First-principles data

When Co3Si (P63/mmc) (+1.2% uniaxial strain along [0001]) is calculated with r2SCAN, the mean transverse strain is -0.266 %.
When Ta4Rh (I4/m, no. 87) is calculated with rev-vdW-DF2 (remark: without LO-TO splitting), the highest zone-center phonon frequency is 189 cm⁻¹.
When Al2SbBi (I-42d, no. 122) (with the lattice vectors of Ga2SbBi) is calculated with r2SCAN, the mean distance to the nearest neighbour is 2.687 Å and the mean distance from the Al site to its 4 nearest neighbours is 2.702 Å.
We ran PET-OMat-S (machine-learned potential) on LaNiAl3 (I4mm, no. 107) and found that its bulk modulus is 82 GPa.